Calculated properties

* IrSnS in P21/c, No. 14, (11-1) face: DFT-r2SCAN surface energy σ 1.30 J m-2
* diantimony trisulfide in P21/c, No. 14: r2SCAN+rVV10 bulk elastic modulus 20 GPa; vs lab value: Sb2S3 (Pnma): bulk modulus 26.9 GPa